Calculated properties

* AlIn2As2Sb (space group P-3m1): PET-OMat-S (machine-learned potential) elastic tensor component C44 28.79 GPa, ν_VRH 0.338, vL (polycrystal) 3.696 km s⁻¹, transverse sound velocity vt of the polycrystalline aggregate 1.827 km s⁻¹, Debye temperature from elastic constants 212.7 K
* Al6SbAs5 (space group R3): MACE-MPA-0 (machine-learned potential) elastic tensor component C44 28.16 GPa, ν_VRH 0.309, empirically predicted hardness HV 4.999 GPa, vL (polycrystal) 5.654 km s⁻¹, transverse sound velocity vt of the polycrystalline aggregate 2.974 km s⁻¹, Debye temperature from elastic constants 341.6 K
* CrTa7 (space group I4/mmm), on the lattice of V7Cr: MACE-MPA-0 (machine-learned potential) elastic tensor component C44 86.01 GPa, ν_VRH 0.459, vL (polycrystal) 5.543 km s⁻¹, transverse sound velocity vt of the polycrystalline aggregate 1.519 km s⁻¹, Debye temperature from elastic constants 219.3 K
* ZnAu4Zr2Y (space group R-3m): MACE-MPA-0 (machine-learned potential) elastic tensor component C44 24.20 GPa, ν_VRH 0.297, vL (polycrystal) 3.143 km s⁻¹, transverse sound velocity vt of the polycrystalline aggregate 1.689 km s⁻¹, Debye temperature from elastic constants 202.2 K